Calculated properties

At the r²SCAN level, an In atom (neighbours O at 2.09, 2.13, 2.18, 2.18, 2.19 and 2.19 Å; nearest metal Zn at 2.96 Å; 4.18 Å from the defect) at interstitial H (charge 0; as H on metal; nearest metals Zn at 1.7 Å, Zn at 1.8 Å, Ga at 2.6 Å, Ga at 3.3 Å and Zn at 3.3 Å) in amorphous InGaZnO4 of low density (5.53 g/cm³) (remark: a learned potential made the glass; this form is never the stable one in HSE06) shows a s-channel spin population in the atom's projector augmented-wave sphere of -0.003 electrons, a l = 1 projected spin population in the atom's PAW augmentation sphere of 0.002 electrons and a local d spin magnetization in the PAW sphere of 0.005 electrons.
At the PW6B95-D3(BJ)//ωB97X-D3(BJ) level, the product adduct in the gas-phase ligand-exchange reaction of CoCl2 with AlH3 to give CoHCl and AlH2Cl (2S + 1 = 4) (remark: not checked against measurements) shows a ΔH(298 K) relative to separated reactants of -156.5 kJ mol⁻¹.
According to optB88-vdW//r2SCAN+rVV10, RuO4 adsorbed on a full inhibitor layer of 3-hexyne (bound by hexyne → C6H9* + ½ H2; 3.2 per nm²) on bare Ru(0001) (1.57 nm² cell) (remark: not checked against measurements; the adsorbed precursor is ionized, so this holds only at about one per cell) has a non-dissociative adsorption energy (negative if bound) of -1.08 eV.
At the LAK + Landauer transport level, C interstitial at the asymmetric Σ33 (-2 -13 5)/(-3 -3 2) grain boundary in bcc Mo (misorientation angle 33.6°) (MLIP stability rank 3/76 (rank 1 most stable), solute coverage 0.72 atoms/nm²) (remark: the same calculation in r2SCAN missed its lab check on pure metals' clean boundaries) shows a solute-induced increase in specific grain boundary resistance of 0.047 fΩ m², an area-specific resistance of 0.933 fΩ m², a mean electron reflectance with the (-2 -13 5) grain as the incident side of 52.5 %, a mean electron reflectance with the (-3 -3 2) grain as the incident side of 52.0 % and a Landauer conductance per unit cross-sectional area of 0.5600 ×10¹⁵ S/m².
According to r2SCAN+rVV10 on r2SCAN geometries, an interstitial Cu atom in a-SiOₓ (x = 1.75) (averaged over the lowest-energy site in each cell) (remark: not checked against measurements; the glass is a bond-switching model; charge or spin leaves the guest in some cells; inside a band) has a (2+/+) thermodynamic transition level above the valence band edge of -0.71 eV.
At the r²SCAN level, H interstitial in amorphous In-Ga-Zn-O (In:Ga:Zn = 5:1:3) (defect charge -1, H bridging two In at 1.88 and 1.91 Å, H to nearest O 2.29 Å) (remark: a learned potential made the glass; this method's wavenumbers just missed their lab check) shows a highest H vibrational frequency in the harmonic approximation of 1426 cm⁻¹ and a net Bader charge of H of -0.43 e.
According to r2SCAN+rVV10, an unsupported (111) nanosheet comprising 5 cationic layers of orthorhombic Pca21-ZrO2 (P ∥ c, 1 HCl(ads) per face, 46 Å² cell) (remark: not checked against measurements) has an E(parent bulk) − E(monoclinic P21/c bulk) of 34.8 meV per cation.
At the r²SCAN level, W-site P at the symmetric tilt grain boundary with (114) boundary plane and [1-10] tilt axis in C11b WSi2 (substitutional at the most open W site, one solute per 0.82 nm²) (remark: not checked against measurements; the solute relaxes over 1 Å off that site) shows a segregation energy relative to a substitutional site in bulk WSi2 (negative = favorable segregation) of -2.50 eV.